## crystalline TiN gate on a-Al2O3
r2SCAN results
remark: a learned potential made the glass
electrode work function (WF) after interface cleavage: 2.748 eV
unrelaxed work of separation: 1.330 J m⁻²